DFT results

HSE06 on r2SCAN+rVV10 geometries run on layered hexagonal (held flat) GaN with Zn on 4.17% of the cation sites and Ge on 4.17% of the cation sites, stress-free, one quasi-random Ga44Zn2Ge2N48 cell (remark: not checked against measurements) finished: valence band edge relative to the wurtzite VBM, with levels aligned at the anions = 0.35 eV, conduction-band offset relative to the wurtzite phase, aligned at the anions = -0.05 eV
HSE06 on r2SCAN+rVV10 geometries run on Li+Nb co-substituted rocksalt GaN (cation-site fractions: 4.17% Li, 4.17% Nb), zero stress, one Ga44Li2Nb2N48 special quasirandom structure (SQS) (remark: not checked against measurements) finished: valence band edge relative to the wurtzite VBM, with levels aligned at the anions = -0.07 eV, conduction-band offset relative to the wurtzite phase, aligned at the anions = -1.01 eV
HSE06 on r2SCAN+rVV10 geometries run on zb-GaN:Be,Si with Be on 4.17% and Si on 4.17% of cation sites, zero stress, one Ga44Be2Si2N48 special quasirandom structure (SQS) (remark: not checked against measurements) finished: valence band edge relative to the wurtzite VBM, with levels aligned at the anions = 0.01 eV, conduction-band offset relative to the wurtzite phase, aligned at the anions = -0.21 eV
HSE06 on r2SCAN+rVV10 geometries run on zb-GaN:Be,Zr with Be on 25% and Zr on 25% of cation sites, zero stress, one Ga24Be12Zr12N48 special quasirandom structure (SQS) (remark: not checked against measurements) finished: valence band edge relative to the wurtzite VBM, with levels aligned at the anions = -0.29 eV, conduction-band offset relative to the wurtzite phase, aligned at the anions = -0.43 eV